Computed values

Compound & Space group & System & Theory & Remark & Surface energy [J/m^2] \\
\hline
Pt2GeSi & Pmn21 & (100) surface, 3.6 Å film & PET-OMAD-S (machine-learned potential) & - & 1.16 \\
Zn2SSe & No. 160 & (11-20) slab, 3.9 Å film & r²SCAN+rVV10 & doubtful: it includes the strain energy of another functional's geometry & 0.49 \\
ZrWC2 & P-6m2 & (11-20) surface, 4.6 Å film & DFT (PBEsol) & - & 2.76 \\
wurtzite MgTe & - & (10-10) slab, 4.0 Å film & PET-OMat-S (machine-learned potential) & - & 0.25 \\
wurtzite AlN & P63mc & (10-10) surface, 10.8 Å film & PET-OMAD-S (machine-learned potential) & - & 2.25 \\
rutile VO2 & P42/mnm & (001) surface, 7.0 Å film & r2SCAN meta-GGA & doubtful: it includes the strain energy of another functional's geometry & 1.65 \\
SrCaTi2O6 (strontium calcium titanium oxide) & No. 121 & (100) slab, 5.5 Å film & MACE-MPA-0 (machine-learned potential) & - & 0.75 \\
IrNiSi2 (iridium nickel silicide) & No. 31 & (100) slab, 3.5 Å film & DFT (PBE) & - & 1.79 \\
Nb2CN & Imm2 & (100) surface, 6.0 Å film & SevenNet-0 (machine-learned potential) & - & 1.98 \\
RhNiAs (rhodium nickel arsenide) & No. 129 & (100) slab, 5.3 Å film & r2SCAN meta-GGA & doubtful: it includes the strain energy of another functional's geometry & 1.64 \\
TiVO4 (titanium vanadium oxide) & No. 65 & (100) slab, 9.6 Å film & DFT-LDA & - & 0.96 \\
Ba2PtAuAs2 (barium platinum gold arsenide) & No. 187 & (11-20) slab, 8.8 Å film & vdW-DF-cx & doubtful: it includes the strain energy of another functional's geometry & 0.98 \\